DFT results

* (10-10)-oriented vanadium disilicide surface (P6222, hexagonal), outer planes as cut: V2/Si/Si2/V at depths of 0.0/0.7/1.3/2.0 Å: optB88-vdW//rev-vdW-DF2 (remark: not checked against measurements) vacuum work function 4.0 eV; vs measured: VSi2 (P6222): work function = 3.2 eV (298 K)
* (10-10)-oriented palladium silicide surface (P-62m, hexagonal), outer planes as cut: Pd/Pd2Si/Pd/Si at depths of 0.0/1.5/3.0/3.4 Å: r²SCAN+rVV10//rev-vdW-DF2 (remark: not checked against measurements) vacuum work function 4.3 eV; vs measured: Pd2Si (P-62m): work function = 5.1 eV (approximate mid-value of reported values)
* (211)-oriented niobium trialuminide surface (I4/mmm, tetragonal), outer planes as cut: Nb/Al/Al/Al at depths of 0.0/0.4/0.8/1.3 Å, axes: 3.8 × 3.8 × 8.6 Å: r²SCAN+rVV10//rev-vdW-DF2 (remark: not checked against measurements) vacuum work function 3.7 eV
* nickel monoaluminide (Pm-3m, cubic), (3 3 -1)-oriented surface, vicinal of (110), no reconstruction, lowest-energy step termination at mid-range μ in PBEsol, lowest CN = 7 (Al), Al step excess of +0.5 atoms per period over bulk and terrace contributions: r²SCAN+rVV10 on rescaled PBEsol geometries (remark: not checked against measurements) vacuum work function 4.6 eV